Calculations on CdY2Te4 [No. 62] with r2SCAN+rVV10 yield a V/N of 34.6 Å³ per atom.

With r2SCAN, we obtain for Pd2Mg2Sr [No. 139] a density of 5.01 g cm⁻³, a signed distance to the hull of all other phases (positive above) of 150 meV/atom, a crystal binding energy relative to isolated atoms of 3.14 eV atom⁻¹ and an electronic DOS g(EF) of 0.37 per eV per atom.

With r2SCAN+rVV10, we obtain for Tl2BrCl [Fm-3m] an E_form of -1.08 eV atom⁻¹.

With r2SCAN, we obtain for LiAgS [Fddd] a V/N of 18.8 Å³ per atom.

With r2SCAN, we obtain for Na2Ti6O13 [C2/m] a density of 3.51 g cm⁻³, a signed distance to the hull of all other phases (positive above) of -2 meV/atom and a crystal binding energy relative to isolated atoms of 6.36 eV atom⁻¹.

With r2SCAN+rVV10, we obtain for CrSnF8 [Cmmm] (remark: the magnetic order is undecided) a magnetization M of 0.20 μB/atom.

With r2SCAN, we obtain for ordered K0.5Na0.5BiTi2O6 [No. 38] a V/N of 12.8 Å³ per atom.

With HSE06, we obtain for α-quartz GeO2 a calculated smallest valence-to-conduction band separation at the same k-point of 5.58 eV, a density of 4.11 g cm⁻³ and a signed distance to the hull of all other phases (positive above) of 11 meV/atom. When GeO2 (P3121) is measured, the band gap is 6.6 eV (hexagonal, quartz type) and the density is 4.228 g/cm³ (α-quartz type, 298 K).